First-principles data

compound	space group	case	functional	result
Pb2SeSO6	-	2D slab	GGA-PBEsol	average distance from each atom to its closest neighbor 1.767 Å; separation of the outermost nuclei along the surface normal 2.655 Å; cell parameter a 5.756 Å; b lattice parameter 6.660 Å; average distance from Se to its 3 nearest neighbors 1.727 Å; average distance from S to its 3 nearest neighbors 1.556 Å
NiCu2Al3	-	(10-10)-oriented slab, approximately 7 Å thick, {211} in cubic notation, with cobalt replacing the outermost aluminum	GGA-PBEsol	average distance from each atom to its closest neighbor 2.414 Å; separation of the outermost nuclei along the surface normal 5.174 Å; nearest-neighbour separation between a substitutional atom and the host film 2.369 Å
α-SnS	Pnma	(010) surface, 6.0 Å film	GGA-PBE	average distance from each atom to its closest neighbor 2.508 Å; separation of the film's two opposite outermost atomic planes 3.793 Å; minimum nearest-neighbour distance 2.422 Å
(010)-oriented ordered PtGe0.5Si0.5 surface	P2_1/m	film thickness 3.7 Å	GGA-PBE	average distance from each atom to its closest neighbor 2.463 Å; separation of the film's two opposite outermost atomic planes 2.997 Å; minimum nearest-neighbour distance 2.427 Å